Simulation summary

rock-salt PbSe (Fm-3m), Mo in an interstitial position (Mo_i) | r2SCAN+rVV10 with HSE06 band edges (remark: a lower state may be missing; a further charge may be stable; this method missed its lab check) | maximum stable charge state 4 e | lowest stable net charge 1 e
MgZnSe2 (P-4m2), substitutional Bi impurity at the Mg site (BiMg), an ordered alloy | r2SCAN+rVV10 with HSE06 band edges (remark: a further charge may be stable) | maximum stable charge state 1 e | lowest stable net charge 0.00 e
MgZn3Se4 (P-43m), Mo on Zn's site, an ordered alloy | DD-RSH-CAM | maximum stable charge state 2 e | lowest stable net charge -1 e
orthorhombic Sb2Se3, substitutional Au impurity at the Sb site (AuSb), on the 4c site with 6 Se neighbours at a mean 2.95 Å | DD-RSH-CAM (remark: a charge may not be stable) | maximum stable charge state 4 e
zinc-blende AlP, substitutional Se impurity at the P site (SeP) | HSE06 hybrid DFT (remark: a further charge may be stable; this method missed its lab check) | maximum stable charge state 1 e | lowest stable net charge 0.00 e
GaAlSb2 (P-4m2), Ni in an interstitial position (Ni_i), an ordered alloy | r2SCAN+rVV10 with HSE06 band edges (remark: a lower state may be missing) | maximum stable charge state 1 e | lowest stable net charge 0.00 e
ZnInGaO4 (R3m), Pt in an interstitial position (Pt_i) | HSE06 hybrid DFT (remark: a further charge may be stable; a lower state may be missing; this method missed its lab check) | maximum stable charge state 4 e | lowest stable net charge 0.00 e
HfZrO4 (Cmmm), substitutional Sr impurity at the Hf site (SrHf) | DD-RSH-CAM | maximum stable charge state 1 e | lowest stable net charge -2 e
zincblende ZnS (F-43m, no. 216), boron on the zinc site | DD-RSH-CAM (remark: this method missed its lab check) | maximum stable charge state 1 e | lowest stable net charge -1 e
luzonite Ga3AlAs4 (P-43m), B on As's site, an ordered alloy | DD-RSH-CAM (remark: a further charge may be stable) | maximum stable charge state 0.00 e | lowest stable net charge -2 e
InAlP2 (P-4m2), substitutional Si impurity at the In site (SiIn) | r2SCAN with HSE06 band edges (remark: this method missed its lab check) | maximum stable charge state 1 e | lowest stable net charge 0.00 e
polar orthorhombic HfO2 (Pca21), substitutional As impurity at the O site (AsO), on the 4a site with 3 Hf + 1 O neighbours at a mean 2.21 Å | r2SCAN with HSE06 band edges (remark: this method missed its lab check) | maximum stable charge state 7 e
GaSb, substitutional Re impurity at the Ga site (ReGa) | r2SCAN+rVV10 with HSE06 band edges (remark: a charge may not be stable) | maximum stable charge state 0.00 e | lowest stable net charge -1 e
β-Si3N4, substitutional Nb impurity at the Si site (NbSi) | r2SCAN with HSE06 band edges (remark: a further charge may be stable; this method missed its lab check) | maximum stable charge state 1 e
zircon (ZrSiO4), Mg in an interstitial position (Mg_i) | r2SCAN with HSE06 band edges (remark: the carriers may be the host's own; a lower state may be missing; a further charge may be stable) | maximum stable charge state 2 e | lowest stable net charge 0.00 e
Al4Sb3As (P-43m), Sn on Al's site, an ordered alloy | r2SCAN+rVV10 with HSE06 band edges (remark: a further charge may be stable; this method missed its lab check) | maximum stable charge state 1 e | lowest stable net charge 0.00 e
cubic Sc2O3 (Ia-3), Ru on Sc's site, on the 8a site with 6 O neighbours at a mean 2.12 Å | DD-RSH-CAM (remark: the carriers may be the host's own; a charge may not be stable; a further charge may be stable) | maximum stable charge state 4 e
MgZnO2 (Pmc21), Ru in an interstitial position (Ru_i), an ordered alloy | HSE06 hybrid DFT (remark: a lower state may be missing; a further charge may be stable; this method missed its lab check) | maximum stable charge state 4 e | lowest stable net charge 0.00 e
rhombohedral LaAlO3, Cl in an interstitial position (Cl_i) | HSE06 hybrid DFT (remark: a lower state may be missing; the carriers may be the host's own; a charge may not be stable; the guest may have taken a host atom's site; this method missed its lab check) | maximum stable charge state 2 e
rhombohedral Sb2Te3 (R-3m), Ni in an interstitial position (Ni_i) | HSE06 hybrid DFT (remark: a lower state may be missing; a further charge may be stable; this method missed its lab check) | maximum stable charge state 1 e | lowest stable net charge 0.00 e
Au_ad on free-standing ML WSi2N4 | HSE06 hybrid DFT | highest stable charge state 0.00 e | lower end of the range of stable charges -1 e
tetragonal PbTiO3 (P4mm), substitutional vanadium impurity at the Pb site | HSE06 hybrid DFT (remark: this method missed its lab check) | maximum stable charge state 3 e | lowest stable net charge -1 e
cuprite (Cu2O), substitutional Sc impurity at the Cu site (ScCu) | r2SCAN with HSE06 band edges (remark: a further charge may be stable) | maximum stable charge state 2 e | lowest stable net charge 0.00 e
Mg3CdTe4 (P-43m), W in an interstitial position (W_i), an ordered alloy | DD-RSH-CAM (remark: a lower state may be missing; a further charge may be stable; this method missed its lab check) | maximum stable charge state 3 e | lowest stable net charge 0.00 e
Al2SbAs (P-4m2), Cl in an interstitial position (Cl_i), an ordered alloy | DD-RSH-CAM (remark: a lower state may be missing; this method missed its lab check) | maximum stable charge state 1 e | lowest stable net charge -1 e
Ge4Se3S (P-1), substitutional Cr impurity at the Ge site (CrGe), an ordered alloy, on the 2i site with 1 S + 2 Se neighbours at a mean 2.53 Å | r2SCAN+rVV10 with HSE06 band edges (remark: this method missed its lab check) | maximum stable charge state 1 e | lowest stable net charge -1 e
tetragonal BaTiO3 (P4mm), substitutional Gd impurity at the Ti site (GdTi) | r2SCAN with HSE06 band edges (remark: the perfect host is probably unstable at 0 K; the carriers may be the host's own; a charge may not be stable; this method missed its lab check) | maximum stable charge state 1 e
rhombohedral YOF (R-3m), substitutional Co impurity at the Y site (CoY) | HSE06 hybrid DFT (remark: a further charge may be stable; this method missed its lab check) | maximum stable charge state 1 e
La_Mo in free-standing monolayer 2H-MoSe2 | HSE06 hybrid DFT (remark: a further charge may be stable) | highest stable charge state 0.00 e | lower end of the range of stable charges -2 e
Ga7AlAs8 (F-43m), substitutional Cd impurity at the Ga site (CdGa), an ordered alloy, on the 24g site with 4 As neighbours at a mean 2.46 Å | HSE06 hybrid DFT (remark: not checked against measurements) | maximum stable charge state 0.00 e | lowest stable net charge -1 e
alpha-Bi2Se3, substitutional Be impurity at the Bi site (BeBi) | r2SCAN+rVV10 with HSE06 band edges (remark: this method missed its lab check) | maximum stable charge state 0.00 e | lowest stable net charge -1 e
InAl3As4 (P-43m), interstitial Mg, an ordered alloy | DD-RSH-CAM (remark: a further charge may be stable; a lower state may be missing; this method missed its lab check) | maximum stable charge state 2 e